Computed values

Within DFT (r2SCAN), NaSr2Fe2N3 [C2/c] (ε_[100] = -3%, uniaxial) is found to have an atomic volume of 16 A^3/atom. HgGe2O5 [P-1] was studied in AK13, where its calculated band gap equals 1.9 eV. Te2O2SeS [Pm] (+1% (001) biaxial strain) was studied in r2SCAN+D3(BJ), where its CBM effective mass equals 0.27 m_0. PbSnO3 (lead metastannate) [I4/mcm] (-1.5% (001) biaxial strain) was studied in PET-MAD-S 1.6 (machine-learned potential), where its strain energy per atom equals 4.929 meV per atom and its mean in-plane normal stress in the tension-positive convention equals -3.950 GPa.